compound, case, method, remark, net p-electron spin within the atom's projector augmented-wave sphere [electrons]
cubic Y2O3, "H-Ca pair (H_i–Ca_Y), charge -1, spin 1/2, on the Y site with 6 O at a mean 2.28 Å, about C1 symmetry, nucleus: O with 4 Y at 2.24 to 2.34 Å and 1 H at 2.54 Å, 2.54 Å from the atom with the most spin, mean of 2 alike", HSE, this charge is never the stable one, 0.034